Simulation summary

## Al2TeSe4 (I4/m, #87)
DFT (LDA) results
bulk modulus B0: 36 GPa

## Sr2As (I4/mmm, #139)
DFT-r2SCAN results
unit-cell edge length a: 4.834 Å
unit cell dimension c: 16.87 Å
D_calc: 4.214 g/cm^3
mean NN distance: 3.186 Å
mean shortest distance from Sr to any other atom: 3.216 Å

## N2SeS2O2 (C2/c, #15), pressure: 0.5 GPa
r2SCAN+D3(BJ) results
lowest zone-centre optic mode frequency (negative when imaginary): 29.99 1/cm

## Au2In3 (P-3m1, #164)
DFT (LDA) results
average volume per atom: 22 Å^3/atom

## B2 CoHf (Pm-3m), on the lattice of CoIn
DFT-PBEsol results
magnetic moment per atom: 0.2 μ_B/atom

## ordered AlP0.5As0.5 (R3m, #160), +2.25% biaxial (0001) strain at constant perpendicular cell length
GFN1-xTB (tight binding) results
strain energy: 10.63 meV/atom
average in-plane stress (tensile positive): 3.326 GPa

## full-Heusler MnCo2Al, +1.6% equibiaxial strain in (001)
DFT-HSE06 results
remark: doubtful
average volume per atom: 14 Å^3/atom

## LaYS2 (P4/mmm, #123)
rev-vdW-DF2 results
density of electronic states g(E) within roughly 0.2 eV on either side of the Fermi level: 0.551 states/eV per atom
mean carrier speed at the Fermi energy: 6.699 10⁵ m/s

## ordered Mg0.5Zn0.5O (R3m, #160), +2.4% equibiaxial strain in (10-10)
DFT-r2SCAN results
strain energy: 8.354 meV/atom
average in-plane stress (tensile positive): 4.787 GPa

## ordered YP0.25Sb0.75 (Cmmm, #65), in the Sc4PSb3 lattice
DFT-r2SCAN results
calculated band gap: 0.0 eV

## Ti3Se (R-3c)
DFT (LDA) results
lowest zone-centre optic mode frequency (negative when imaginary): -51.45 1/cm

## magnesium monoxide (P4_2/mnm, #136)
r2SCAN+D3(BJ) results
orientationally averaged electronic relative permittivity εr,∞: 2.757
orientationally averaged refractive index in the long-wavelength limit: 1.660
refractive index difference ne − no: -0.014
experimental value: MgO (Fm-3m): refractive index = 1.737 (polycrystal, at 587.6 nm, hot-pressed, Irtran 5); MgO (NaCl type, Fm-3m): electronic permittivity = 2.95 (infrared reflectivity oscillator fit)

## Al4TiO8 (C2/m, #12)
DFT-r2SCAN results
hole effective mass (harmonic mean over directions): 3.886 m_e
maximum phonon frequency at Γ (simulation cell): 895.3 1/cm

## Cs3RhF6 (R-3, #148)
DFT-r2SCAN results
average volume per atom: 21 Å^3/atom

## Sc3CoIn2 (P4/mmm, #123)
DFT-PBEsol results
bulk modulus B0: 86 GPa

## LaZnSi3 (I-4m2, #119)
DFT-HSE06 results
density of electronic states g(E) within roughly 0.2 eV on either side of the Fermi level: 0.298 states/eV per atom

## GaAlS2Se (Cm, #8), -0.5% equibiaxial strain in (100)
DFT-HSE06 results
calculated band gap: 3.0 eV

## ordered In0.5Al0.5P (I-42d, #122), +3% equibiaxial strain in (001)
rVV10 results
remark: without LO-TO splitting
ω_max(Γ): 403 1/cm

## Ti6PdPb (Pm-3)
DFT-HSE06 results
calculated band gap: 0.0 eV

## YScIn2N4 (I-4m2, #119)
DFT-r2SCAN results
average volume per atom: 13 Å^3/atom

## Hf2NiAl (Pmm2)
HISS results
density of electronic states g(E) within roughly 0.2 eV on either side of the Fermi level: 0.527 states/eV per atom
mean carrier speed at the Fermi energy: 3.631 10⁵ m/s

## LiCdAlS3 (Cm, #8)
DFT-HSE06 results
remark: without LO-TO splitting
ω_max(Γ): 479 1/cm

## Cu2HgSiSeTe3 (Cm, #8)
SevenNet-l3i5 (machine-learned potential) results
remark: without LO-TO splitting
ω_max(Γ): 346 1/cm

## Bi2Te2S (C2/m, #12)
r2SCAN+D3(BJ) results
unit-cell edge length a: 7.370 Å
b: 4.254 Å
unit cell dimension c: 10.45 Å
D_calc: 7.357 g/cm^3
mean NN distance: 3.014 Å
average distance from S to its 6 nearest neighbors: 3.005 Å
experimental value: Bi2Te2S (tetradymite, R-3m): density = 7.3 g/cm³ (natural mineral)